Computed values

the reaction CH3CH(CH3)OH* → CH3CH(CH3)O* + H* on Rh(111) precovered with 9.9 CO per nm² (1.01 nm² cell) was studied in rev-vdW-DF2, where its d(O–H) at the transition state for the bond being cleaved equals 1.84 Å, its magnitude of the TS imaginary frequency with the slab atoms held fixed equals 122 cm^-1, its q_Bader(ads) at the TS equals -0.14 e and its zero-point energy correction to the forward activation energy equals -0.15 eV. Within HSE, a missing Zr atom (v_Zr) in m-ZrO₂ (charge -1, spin 1/2, about C1 symmetry, nucleus: Zr with 7 O at 2.06 to 2.28 Å, 5.8 Å from the atom with the most spin) (remark: the state is in doubt; the isotropic part is numerically unsure by about 3 MHz; the isotropic part lacks core polarization) is found to have a ⁹¹Zr isotropic hyperfine coupling constant of -0.66 MHz. CH₃CCH on Si-terminated NbSi₂(101̄2) was studied in detailed balance with unit sticking on optB88-vdW//rev-vdW-DF2 (remark: the same calculation in rev-vdW-DF2 missed its lab check on binding energies), where its log10 of the rate constant for desorption in s⁻¹ at 200 °C equals -8.2, its log10 of the rate constant for desorption in s⁻¹ at 300 °C equals -3.7 and its log10 of the rate constant for desorption in s⁻¹ at 400 °C equals -0.6. Within r2SCAN ΔSCF on r2SCAN+rVV10 geometries, an Al atom (bonded to O and 2 C, and to O of the surface) of intact adsorbed AlMe2(OiPr) on amorphous Al₂O₃ surface with OH at an areal density of 7.2 nm⁻² (surface coverage 0.90 nm⁻²) (remark: not checked against measurements; one small patch, and a learned potential made the glass; the surface is metastable, as it has a lower form; a bond of the surface opens) is found to have an E_B(Al 2p3/2) − E_B(Al 2p3/2 of gaseous AlMe2(OiPr), site bonded to O and 2 C) of -0.83 eV, an initial-state part of the Al 2p3/2 shift (relative to Al bonded to O and 2 C in gaseous AlMe2(OiPr)) of 0.03 eV and a final-state (screening) part of the Al 2p3/2 shift (relative to Al bonded to O and 2 C in gaseous AlMe2(OiPr)) of -0.86 eV.